DFT results

Crystal & Symmetry & Case & Method & Remark & γ$_{surf}$ [J/m2] \\
\hline
Hf$_2$NiSi$_2$ & P4/mbm & (100) facet, 12.3 Å thick layer & r2SCAN meta-GGA & - & 2.2 \\
FNiO$_2$ & C222$_1$ & (110) facet, 11.9 Å thick layer & HSE06 hybrid DFT & doubtful: it includes the strain energy of another functional's geometry & -2.2 \\
sodium azide (NaN$_3$) & R$\bar{3}$m & (10$\bar{1}$0) facet, 5.3 Å thick layer & LAK & doubtful: it includes the strain energy of another functional's geometry & 0.5 \\
Ba2MgS2I2 & I4/mmm & (100) surface, 9.9 Å film & WC & doubtful: it includes the strain energy of another functional's geometry & 0.5 \\
CsI$_5$Rb$_4$ & R$\bar{3}$m & (11$\bar{2}$0) facet, 5.2 Å thick layer & DFT (PBEsol) & - & 0.1 \\
Bi$_2$HfMgPt$_2$ & I$\bar{4}$2d & (110) facet, 4.6 Å thick layer & HSE06 hybrid DFT & doubtful: it includes the strain energy of another functional's geometry & 1.0 \\
In4PAs3 & Pmn21 & (110) surface, 8.3 Å film & r2SCAN+SOC & doubtful: it includes the strain energy of another functional's geometry & 0.8 \\
lithium peroxide (LiO) & Pnma & (001) facet, 15.4 Å thick layer & r2SCAN meta-GGA & - & 1.0 \\